DFT results

HSE run on Ir2CoNiRh2Al8 in Imm2 finished: mean atomic volume = 14.1 A^3/atom
r²SCAN run on tetragonal Pt₄CoCuAl₆ in I4/mmm finished: mean atomic volume = 13.6 A^3/atom